Simulation summary

Calculations on an O atom (bonded to 2 Ga and 1 Zn; 2.56 Å from the defect) at interstitial H (charge -1; as H on metal; nearest metals Ga at 1.7 Å, Zn at 1.7 Å, Ga at 3.0 Å, In at 3.3 Å and Ga at 3.4 Å) in am-InGaZnO4 with LAK on r2SCAN geometries (remark: such values missed their lab check; a learned potential made the glass; the structure isn't a minimum in HSE06; usually not the lowest form at this charge) yield a ¹⁷O NMR quadrupolar coupling parameter C_Q of 4.81 MHz.